DFT results

The band of the symmetric C-H stretch of CH2 bonded to C and Ru (mixed with the antisymmetric C-H stretch of CH3 bonded to C; 2 modes per cell) at the reacting site after the step Ru(dmbd)(CO)3 → Ru(dmbd)(CO)2* + CO* (dmbd = 2,3-dimethylbutadiene) on bare Mo(110) surface (1.1 nm² cell) was studied in rev-vdW-DF2 (remark: the product may have lower forms), where its average length of the bonds undergoing the stretching vibration equals 1.094 Å.
The band of the O-H stretch of hydrogen-bonded OH bonded to Si (one mode per cell) at the reacting site before the step Hf-O-H* + Hf(NMe2)4 → Hf-O-Hf(NMe2)3* + HNMe2 (earlier: HfCl4 binds at O-H and loses Cl as HCl, then H2O replaces the grafted group's Cl with OH, releasing HCl (three times)) on SiO$_{2}$(101) (α-cristobalite, 4.9 single silanols/nm²) (1.6 nm² cell) was studied in GGA-PBEsol, where its average length of the bonds undergoing the stretching vibration equals 1.002 Å.
Within GGA-PBEsol, the band of the N-H stretch of hydrogen-bonded NH bonded to C and Si (one mode per cell) at the reacting site before the step O-H* + O-SiH2(NHtBu)* → (O)2SiH2* + tBuNH2 (earlier: SiH2(NHtBu)2 binds at O-H and loses NHtBu as tBuNH2) on a-InGaZnO$_{4}$ (6.9 OH/nm²) (1.2 nm² cell) (remark: one small patch, and a learned potential made the glass) is found to have an average length of the bonds undergoing the stretching vibration of 1.038 Å.
The band of the antisymmetric Si-C stretch of CH3 bonded to Si (mixed with the rock of CH3 bonded to Si; skeletal bend at Si bonded to two C and two N; the higher in wavenumber of 2 such; one mode per cell) at the reacting site after the step N-H* + SiMe3(NMe2) → N-SiMe2(NMe2)* + CH4 on β-Si$_{3}$N$_{4}$(0001) surface terminated with 6.0 NH$_{2}$ and 6.0 NH per nm² (1.5 nm² cell) was studied in r²SCAN+rVV10 (remark: the product may have lower forms), where its average length of the bonds undergoing the stretching vibration equals 1.870 Å, its interatomic force constant along the bond axis, from the Cartesian Hessian equals 14.4 eV/Å² and its weight of the assigned motion in the band equals 38 %.